Computed values

low-density a-InGaZnO4 (ρ = 5.53 g/cm³), O atom (bonded to 1 In and 2 Zn; 3.78 Å from the defect) at interstitial H (charge +1; as a hydroxyl; nearest metals Zn at 2.5 Å, Zn at 2.5 Å, In at 2.8 Å, Zn at 3.4 Å and In at 3.5 Å) / HSE06 on r2SCAN geometries (remark: such values missed their lab check; a learned potential made the glass) / ¹⁷O quadrupole coupling C_Q (eQV_zz/h) 5.04 MHz